Crystal; Case; Method; Remark; Result
HCl adsorbed on H-terminated diamond(111) (one H per surface C); adsorbed as the whole molecule, 1.14 per square nanometre; r²SCAN+rVV10; -; "surface deformation energy 0.00 eV; molecular deformation energy on adsorption 0.00 eV; adsorbate-surface interaction energy relative to the deformed fragments -0.14 eV; nonlocal dispersion contribution to the adsorption energy -0.09 eV; ΔZPE_ads 0.01 eV; highest harmonic wavenumber of the adsorbate 2873 cm-1"
hydroxylated α-cristobalite SiO₂(101) with 4.9 single silanols per nm²; "reaction O-MoCl2(OH)2* + H2O → O-MoCl(OH)3* + HCl (co-reactant's ligand exchange; following O-H* + MoCl5 → O-MoCl4* + HCl and then O-MoCl4* + H2O → O-MoCl3(OH)* + HCl and then O-MoCl3(OH)* + H2O → O-MoCl2(OH)2* + HCl; the grafted Mo is bonded to one O of the surface), slab model with a 1.63 nm² lateral cell"; r²SCAN+rVV10; other bonds change too; "ΔE_ZPE of the intrinsic activation barrier (adsorbed state → TS) -0.05 eV; difference in zero-point energy between the transition state and the separated reactants 0.07 eV; zero-point energy correction to the reaction energy from the separated reactants to the separated products -0.04 eV"